DFT results

compound & symmetry & case & method & remark & result & expt. \\
\hline
NiPtGe & P4/nmm & (112) surface, no spin & r2SCAN meta-GGA & - & γ$_{surf}$ 1.4 J/m^2 & - \\
CaH$_{3}$IO$_{6}$(02$\bar{2}$1) surface & R3 & - & r²SCAN+rVV10 & - & γ$_{surf}$ 0.6 J/m^2 & - \\
sodium beryllium nitride NaBeN & Cmce & (100) surface & r2SCAN meta-GGA & - & ionization energy 1.5 eV & - \\
In$_{2}$SbSe$_{2}$(001) surface & C2/m & - & r²SCAN+rVV10 & - & γ$_{surf}$ 0.5 J/m^2 & - \\
MnP-type ruthenium monophosphide & - & - & r2SCAN meta-GGA & - & volume 13 Å^3/atom & - \\
zirconium tungsten silicide Zr$_{2}$WSi$_{2}$ & P4/mbm & - & r2SCAN meta-GGA & - & magnetic moment per atom 0.0 μB/atom & - \\
Bi$_{10}$Ge$_{4}$O$_{23}$(011) surface & P1 & - & r2SCAN meta-GGA & may be polar & γ$_{surf}$ 0.8 J/m^2 & - \\
Pt3Si & Pnma & - & DFT (PBEsol) & - & crystallographic density D$_{x}$ 17.44 g/cc; E$_{hull}$ (compound itself excluded from the hull) 35 meV per atom; density of states at the Fermi level 0.18 per eV per atom & density 17.19 g/cm³ (β, CFe3 type) \\
lithium silver gold fluoride Li$_{7}$Ag$_{32}$AuF$_{40}$ & P1 & - & r2SCAN meta-GGA & - & K$_{0}$ 60 GPa & - \\
copper hafnium telluride Cu$_{4}$HfTe$_{4}$ & I$\bar{4}$2m & - & DD-r²SCANH with spin-orbit coupling & - & DD-r²SCANH E$_{g}$(min. direct) − E$_{g}$(fundamental) 0.28 eV & - \\
TlB$_{2}$C$_{6}$ & P6/mmm & - & r2SCAN meta-GGA & - & theoretical band gap 0.0 eV & - \\
Ti2W & P-3m1 & (21-30) surface & r2SCAN meta-GGA & - & electron work function 4.1 eV & - \\
potassium zirconium tin telluride K$_{2}$ZrSnTe$_{4}$ & P2/c & (121) surface & r²SCAN+rVV10 & - & γ$_{surf}$ 0.3 J/m^2 & - \\
Pt$_{4}$Cs$_{2}$Ge$_{3}$Si & Amm2 & - & RPBE & on (001) & RPBE potential of zero charge U$_{PZC}$ -2.57 V; areal double-layer capacitance C$_{dl}$ from DFT-RPBE 11.2 μF/cm² & - \\
rhodium titanium selenide RhTi$_{2}$Se$_{4}$ & C2/m & (101) surface & r2SCAN meta-GGA & - & r2SCAN molecular adsorption energy of H$_{2}$ -0.10 eV & - \\
barium palladium iridium fluoride Ba$_{7}$PdIr$_{8}$F$_{48}$ & P1 & - & HSE06 hybrid DFT & - & theoretical band gap 1.1 eV & - \\
Mo$_{2}$BC (molybdenum borocarbide) & Cmcm & (010) surface & r2SCAN meta-GGA & on (010), C next to Mo, H to C & final-state energy for CH$_{4}$ dissociation onto adjacent sites (r2SCAN) 0.46 eV & - \\
thallium niobium oxide TlNbO$_{4}$ & P2/c & neutral vacant oxygen site (Va$_{O}$), O-rich limit & r2SCAN meta-GGA & - & formation enthalpy 2.3 eV & - \\
Sc$_{2}$Ba$_{3}$O$_{5}$F$_{2}$ & I4/mmm & - & an optimally tuned hybrid (PBE-based) & - & tuned fraction of short-range exact exchange 24.9 %; Wannier spread Ω of the orbital used for tuning 1.64 Å² & - \\
Zn$_{4}$Ir$_{4}$Os$_{4}$VTa$_{3}$ & P$\bar{4}$3m & - & r2SCAN meta-GGA & - & magnetic moment per atom 0.0 μB/atom & - \\
cesium bromide Cs$_{18}$Br$_{19}$ & P$\bar{1}$ & - & r²SCAN+rVV10 & - & K$_{0}$ 17 GPa & - \\
TlIn$_{2}$O$_{6}$H$_{3}$(010) surface & Pmn2$_{1}$ & - & HSE06, as a correction to r²SCAN+rVV10 & - & HSE06 E$_{vac}$ − E$_{VBM}$ at the most stable surface 7.98 eV; HSE06 electron affinity 5.30 eV & - \\
AlO(OH) & P63mc & scheme: MBD-FI, parts: layers & HSE06 without dispersion (on r²SCAN+rVV10's structures) & - & HSE06 exfoliation energy without dispersion correction 104.0 meV/Å^2 & - \\
LiSr$_{15}$O$_{32}$ & Cm & - & r²SCAN0 & the magnetic order is undecided & magnetic moment per atom 0.0 μB/atom & - \\